Calculated properties

CaCl4Zn, freestanding sheet / DFT (PBEsol) / electron affinity 3.7 eV
Sb2SeTe2, freestanding sheet, under an in-plane biaxial strain of -0.8% / r2SCAN meta-GGA / calculated smallest direct gap 0.999 eV